{"formula": "(2×1)-reconstructed Si(100) with one H on every dimer atom after H→Br exchange of 6.8 per nm²", "case": "removal of one surface atom as SiBr(g), 1.18 nm^2 surface supercell", "xc": "RPBE//r2SCAN+rVV10", "remark": "not checked against measurements; an upper bound", "removal energy (at the easiest site found, with any ligands taken from the surface) [eV]": 4.83}